DFT results

Calculations on Cu4Ga4La3 (I-43m) with PET-OMat-S (machine-learned potential) yield a longitudinal speed of sound in a polycrystal of 3.986 km/s, a transverse speed of sound in a polycrystal of 1.999 km/s and an elastic Debye temperature of 244.4 K.
Calculations on Ge3P4 (P-43m) with DFT-PBEsol yield a longitudinal speed of sound in a polycrystal of 5.355 km/s, a transverse speed of sound in a polycrystal of 3.248 km/s and an elastic Debye temperature of 395.7 K.
With DFT-r2SCAN, we obtain for AlCoIrMn (P4/nmm) a longitudinal speed of sound in a polycrystal of 5.340 km/s, a transverse speed of sound in a polycrystal of 3.005 km/s and an elastic Debye temperature of 424.5 K.
Calculations on cobalt digermanide (CoGe2) (I4/mmm) with DFT-PBEsol yield a longitudinal speed of sound in a polycrystal of 4.639 km/s, a transverse speed of sound in a polycrystal of 1.940 km/s and an elastic Debye temperature of 272.6 K.
Calculations on Hf2ZnAl (Amm2) with DFT-PBEsol yield a longitudinal speed of sound in a polycrystal of 4.647 km/s, a transverse speed of sound in a polycrystal of 2.710 km/s and an elastic Debye temperature of 340.4 K.
With PET-OMAD-S (machine-learned potential), we obtain for tantalum phosphide (TaP) (Fm-3m) a longitudinal speed of sound in a polycrystal of 5.016 km/s, a transverse speed of sound in a polycrystal of 2.395 km/s and an elastic Debye temperature of 319.6 K.
With DFT-r2SCAN, we obtain for Sr3As2 (Immm) a longitudinal speed of sound in a polycrystal of 3.589 km/s, a transverse speed of sound in a polycrystal of 1.885 km/s and an elastic Debye temperature of 182.9 K.
Calculations on AlCa2NbO6 (Fm-3m) with SevenNet-l3i5 (machine-learned potential) yield a longitudinal speed of sound in a polycrystal of 8.419 km/s, a transverse speed of sound in a polycrystal of 4.666 km/s and an elastic Debye temperature of 681.9 K.
Calculations on CrHf5N6 (C2/m) with DFT-PBEsol (remark: not the ground state) yield a longitudinal speed of sound in a polycrystal of 6.110 km/s, a transverse speed of sound in a polycrystal of 3.472 km/s and an elastic Debye temperature of 516.7 K.
With PET-OMat-S+D3(BJ) (machine-learned potential), we obtain for AsGa5N2P2 (C2221) a longitudinal speed of sound in a polycrystal of 5.861 km/s, a transverse speed of sound in a polycrystal of 3.297 km/s and an elastic Debye temperature of 427.2 K.
Calculations on CuTe8V4 (F-43m) with PET-OMat-S (machine-learned potential) yield a longitudinal speed of sound in a polycrystal of 3.513 km/s, a transverse speed of sound in a polycrystal of 2.046 km/s and an elastic Debye temperature of 230.2 K.
Calculations on CrNb3 (P4/mmm) with DFT-PBEsol yield a longitudinal speed of sound in a polycrystal of 5.364 km/s, a transverse speed of sound in a polycrystal of 2.099 km/s and an elastic Debye temperature of 281.6 K.